Calculated properties

Formula; Symmetry; System; Method; Electron work function [eV]
RhCu4Al5(110) surface; P4/m, No. 83; 9.3 Å film; vdW-DF-C09; 4.1
NbIr3; P63/mmc; (0001) surface, 8.9 Å film; HSEsol; 5.6
CaLaPdAu; -; (110)-oriented slab, about 10 Å thick, with Ni for the outermost Au; SOGGA; 2.7
Mg2Y3Au3In(010) surface; Amm2, No. 38; 13.0 Å film; HSE06; 3.4